First-principles data

SnSe5 (space group C2/m), Pb substituting for Sn, 1 in 6 / vdW-DF2 / calculated E_LUMO − E_HOMO: 0.102 eV
cubic CoFe15 (space group Pm-3m), neutral Fe vacancy (V_Fe) (site 3 of 4), 32-atom cell, Co-rich / r²SCAN (remark: doubtful: it includes the strain energy of another functional's geometry) / energy of formation: 1.93 eV
LaZrCu (space group Cmcm), (100) surface, 10.1 Å film / PBEsol / density of electronic states g(E) within roughly 0.2 eV on either side of the Fermi level: 1.077 states/eV per atom
Y3NiIn2Ga3 (space group P-62m), (10-10) surface, 12.3 Å film / HISS / work function: 3.62 eV
monoclinic Pb3SSeTe (space group C2/m) / r²SCAN / V/N: 30.2 Å^3/atom
tetragonal ZrCo2Ge2(100) slab (space group I4/mmm), 3.8 Å film / r²SCAN+rVV10 / work function: 4.51 eV
Ba4Mg3Zn (space group P4/mmm), Ga substituting for Zn, 1 in 4 / r²SCAN / unit-cell parameter a: 4.228 Å / unit cell dimension c: 17.77 Å / mean distance between the dopant and its 8 nearest neighbours: 3.544 Å / per-atom volume change ΔV/V0: 0.015 %
tetragonal La2SbTe3(100) slab (space group P4/nmm), 6.6 Å film / r²SCAN / density of electronic states g(E) within roughly 0.2 eV on either side of the Fermi level: 0.547 states/eV per atom
D03 GaFe3 (space group Fm-3m), substitutional Ag on the Ga site (Ag_Ga), 1 in 8 / PBEsol / ΔE_sub: 2.39 eV
hexagonal Fe6YSi6 (space group P6/mmm) / PBEsol / lowest ω_opt(Γ) (< 0 if imaginary): 137.4 cm-1
orthorhombic Pd6TiHf2Mg3 (space group Cmmm) / HSE12 / calculated E_gap: 0.00 eV
Ta2CN (space group P3m1), (11-20) surface, 8.1 Å film / r²SCAN / nearest-neighbor distance averaged over all atoms: 2.008 Å / vertical distance between the film's topmost and bottommost nuclei: 6.963 Å / shortest interatomic distance: 1.948 Å